compound & system & theory & remark & result \\
\hline
zinc-blende GaP & sulfur interstitial migration, path: the lowest for long-range travel, charge 0 & r2SCAN & not checked against measurements & diffusion barrier 0.85 eV; migration volume ΔV$_{m}$ = ∂E$_{m}$/∂P 2.5 Å³; minimum ∂E$_{m}$/∂ε$_{biax}$ over orientations, (001) plane, tensile strain positive -45 meV/%; highest slope of migration energy vs. tensile biaxial strain in the (001) plane among hop orientations 43 meV/%; lower limit over orientations of the slope of hopping barrier versus tensile strain, uniaxial loading along [110] -39 meV/%; maximum strain derivative of the migration barrier over orientations, uniaxial stress along [110] (tensile strain positive) 82 meV/% \\
bare (10$\bar{1}$0)-oriented β-Si$_{3}$N$_{4}$ surface & surface N atom (bonded to 3 Si, and to Zr of the adsorbate; 0.3 Å below the adsorbate-free surface's top heavy atom) beside reacted ZrCl4 (split into Cl2Zr (on N and Si) and 2 × Cl (on Si)), surface coverage 0.76 nm⁻² & PBEsol ΔSCF on r2SCAN+rVV10 geometries & its lab check passed, but had no case like this; other products may be lower & E$_{B}$(N 1s) (adsorbate-free surface E$_{vac}$ = 0, calibrated to one experimental line) 404.52 eV; N 1s chemical shift referenced to the substrate's own N 1s line 0.86 eV \\
an extra W atom in amorphous Zr2Al2O7 & charge +2, Fermi level at mid-gap, mean over cells' lowest sites & PBEsol on r2SCAN geometries & not checked against measurements; a learned potential made the glass & solution energy relative to bulk W 2.41 eV; solution energy with a gas-phase W atom as reference -6.73 eV \\
SnSSe over ZrS$_{2}$ (S, Sn and Se planes from the bottom up) at the AbC AbC/AbC BcA midpoint stacking & registry given bottom first, anions in caps, strained to a shared lattice constant a & LDA & not checked against measurements & total energy relative to the AbC AbC-stacked bilayer 28.82 meV per unit cell; interlayer distance between facing atomic planes 2.919 Å; ΔV (top vacuum − bottom vacuum) 274.0 mV \\
an O vacancy in amorphous Sn-Zn oxide (Sn:Zn = 1:1) & mean over sites & DD-PBE0 & a learned potential made the glass; leaves out levels buried in the valence band, so may be too shallow; some of its traps are shallow in r2SCAN, and may ionise in a larger cell & position of the filled Kohn-Sham defect state relative to the CBM, q = 0 -2.04 eV \\
near-interface P vacancy, HfO$_{2}$ on In-terminated (001) InP & 2.0 Å into the InP from interface 2, the lower cation-terminated (001) face of InP against HfO2, at a site bonded to 4 In & r2SCAN & one site in one model; the same calculation in HSE06 missed its lab check & energy of the +3/+1 transition level relative to the valence-band edge of InP 0.12 eV \\
low-density non-crystalline InGaZnO$_{4}$ (mass density 5.24 g/cm³) & metal with a share of the trapped electrons at an O vacancy holding one H (charge -1; with two electrons trapped on metals) & r2SCAN ΔSCF & not checked against measurements; a learned potential made the glass; without the cell's charged background, about 0.2 eV higher per unit of positive charge; some sites may ionize in a larger cell; most sites are probably less stable than at charge +1 & Ga 2p core-level shift (CLS) averaged over 11 Ga sites and referenced to the mean Ga binding energy in the defect-free film -0.55 eV; Ga 2p XPS binding-energy shift from the element's average in the defect-free film (lowest of 11 sites occupied by Ga) -0.92 eV; shift in Ga 2p core-electron binding energy (ΔCEBE) from the Ga average of the film without defects, maximum of 11 gallium sites -0.03 eV; Zn 2p core-level shift (CLS) averaged over 11 Zn sites and referenced to the mean Zn binding energy in the defect-free film 0.01 eV; Zn 2p XPS binding-energy shift from the element's average in the defect-free film (lowest of 11 sites occupied by Zn) -0.54 eV; shift in Zn 2p core-electron binding energy (ΔCEBE) from the Zn average of the film without defects, maximum of 11 zinc sites 0.62 eV \\
Al–Br scission step Al(N(CH$_{3}$)$_{2}$)2Br* → Al(N(CH$_{3}$)$_{2}$)2* + Br* on the Al-terminated D023 ZrAl$_{3}$(110) slab & - & harmonic transition-state theory on r2SCAN+rVV10//rev-vdW-DF2 & the same calculation in rev-vdW-DF2 missed its lab check on barriers & log10(k$_{f}$/s⁻¹) at 200 °C 10.3; log10(k$_{f}$/s⁻¹) at 300 °C 10.7; log10(k$_{f}$/s⁻¹) at 400 °C 11.1; log10 of the backward rate constant in site⁻¹ s⁻¹ at 300 °C and unit coverages 10.2; log10 of the fraction of gas-phase collisions with the surface that lead to reaction at 300 °C 0.0 \\